Simulation summary

We ran HSE06 on B_Si–Cᵢ in 4H-CSi (4H polytype, charge 0, spin 1/2, on the hexagonal site of Si, about Cs symmetry, nucleus: C with 1 C at 1.52 Å and 3 Si at 1.86 to 1.99 Å, 1.52 Å from the atom with the most spin) and found that its principal ¹³C hyperfine value (smallest in size) is -15.9 MHz, its principal ¹³C hyperfine value (middle in size) is -23.1 MHz, its principal ¹³C hyperfine value (largest in size) is -24.9 MHz and its core-polarization part of the isotropic ¹³C hyperfine coupling is 0.27 MHz.